Zn5S2SeTe2 [Cm], -2% biaxial strain in the (001) plane / PBEsol / calculated band gap: 0.95 eV
Cs2K2BeAs2 [R-3m] / SCAN / calculated band gap: 1.06 eV
C40 WSi₂ / r2SCAN+rVV10 (remark: doubtful: the gap is so narrow that the bands may be crossed or inverted) / calculated band gap: 0.12 eV; vs observed: WSi2 (hexagonal, P6222): band gap 0.4 eV (film, resistivity vs temperature)
CoIrV [P6₃/mmc], (0001) biaxial strain, ε = -0.75% / HSE06 / calculated band gap: 0.00 eV
SrEuCu2As2 [P-3m1] / optB86b-vdW+U / calculated band gap: 0.00 eV
RbGeSbI6 [P312] / HSE06 / calculated band gap: 2.96 eV
ordered In₀.₇₅Al₀.₂₅As₀.₅P₀.₅ [P3m1] / HSE06 / calculated band gap: 1.29 eV
ZnSiO₃ [R32] / HSE06 / calculated band gap: 5.31 eV
Hf2SnS5Se [P3m1] / LDA / calculated band gap: 0.38 eV
Ag₃Y₂ [I4/mmm], in the Sc₂Ag₃ lattice / GAM / calculated band gap: 0.00 eV
AuIrCa [Imma] / HSE06 / calculated band gap: 0.00 eV
AgCs₂Cl [Cmcm] / HSE06 / calculated band gap: 0.00 eV